DFT results

- bismuth- and fluorine-doped TiO2 anatase (1 Bi in place of titanium and 1 F in place of oxygen in 16 formula units), minimum-energy configuration among those examined, at zero applied stress: GGA-PBEsol (remark: the same calculation in r2SCAN+rVV10 missed its lab check; the rutile cell can't hold a distortion that may lower it; these methods wrongly put other TiO2 phases below rutile) energy relative to the rutile phase -59.4 meV per formula unit
- anatase TiO2 co-doped with 1 Pb substituting for Ti and 2 interstitial H per 16 formula units, minimum-energy configuration among those examined, at zero applied stress: r²SCAN+rVV10 (remark: this method missed its lab check; the rutile cell can't hold a distortion that may lower it; these methods wrongly put other TiO2 phases below rutile) energy relative to the rutile phase -18.7 meV per formula unit
- 16-formula-unit cell of α-PbO2-phase TiO2 containing 3 Sb and 1 Li in place of Ti atoms, minimum-energy configuration among those examined, at zero applied stress: GGA-PBEsol (remark: the same calculation in r2SCAN+rVV10 missed its lab check; the rutile cell can't hold a distortion that may lower it; these methods wrongly put other TiO2 phases below rutile; the α-PbO2-type cell's phonons weren't tested) energy relative to the rutile phase 5.1 meV per formula unit
- α-PbO2-type TiO2 with 2 Mg for Ti and 4 Sb for Ti in 12 formula units, lowest arrangement found, stress-free: r²SCAN+rVV10 (remark: this method missed its lab check; these methods wrongly put other TiO2 phases below rutile; the α-PbO2-type cell's phonons weren't tested) energy relative to the rutile phase 8.3 meV per formula unit
- anatase TiO2 with 2 Y for Ti and 1 Mo for Ti in 16 formula units, lowest arrangement found, stress-free: GGA-PBEsol (remark: the same calculation in r2SCAN+rVV10 missed its lab check; the rutile cell is partly reconstructed; the rutile cell can't hold a distortion that may lower it; these methods wrongly put other TiO2 phases below rutile) energy relative to the rutile phase -48.4 meV per formula unit
- antimony-doped TiO2 (anatase) with titanium vacancies (Ti sites per 16 f.u.: 4 substituted, 1 empty), minimum-energy configuration among those examined, at zero applied stress: LDA (remark: the same calculation in r2SCAN+rVV10 missed its lab check; the rutile cell can't hold a distortion that may lower it; these methods wrongly put other TiO2 phases below rutile) energy relative to the rutile phase 83.4 meV per formula unit
- anatase cell of 16 TiO2 units with 1 In and 1 P occupying Ti positions, minimum-energy configuration among those examined, at zero applied stress: GGA-PBEsol (remark: the same calculation in r2SCAN+rVV10 missed its lab check; these methods wrongly put other TiO2 phases below rutile) energy relative to the rutile phase -60.1 meV per formula unit
- 16-formula-unit cell of α-PbO2-phase TiO2 containing 1 Ga and 1 P in place of Ti atoms, minimum-energy configuration among those examined, at zero applied stress: r²SCAN+rVV10 (remark: this method missed its lab check; the rutile cell can't hold a distortion that may lower it; these methods wrongly put other TiO2 phases below rutile; the α-PbO2-type cell's phonons weren't tested) energy relative to the rutile phase -11.6 meV per formula unit
- anatase TiO2 with 4 interstitial H and 1 Ti vacancy in 16 formula units, minimum-energy configuration among those examined, at zero applied stress: r²SCAN+rVV10 (remark: this method missed its lab check; the rutile cell can't hold a distortion that may lower it; these methods wrongly put other TiO2 phases below rutile) energy relative to the rutile phase 2.6 meV per formula unit
- α-PbO2-type TiO2 with 4 Sb for Ti and 1 Ti vacancy in 12 formula units, minimum-energy configuration among those examined, at zero applied stress: GGA-PBEsol (remark: the same calculation in r2SCAN+rVV10 missed its lab check; the rutile cell can't hold a distortion that may lower it; these methods wrongly put other TiO2 phases below rutile; the α-PbO2-type cell's phonons weren't tested) energy relative to the rutile phase -25.6 meV per formula unit